Calculated properties

At the r2SCAN meta-GGA level, Ni substituting for Co in CoCuF6 (R-3) (1 in 4) (remark: doubtful: the reference from which the result counts may be unsound) shows a ΔE_sub of 0.23 eV. According to DFT-LDA, ZnTe (zinc telluride) (R-3m) has an electron effective mass of 0.13 m0. In the lab, ZnTe (F-43m) shows an electron mass of 0.124 m_e (conduction band edge).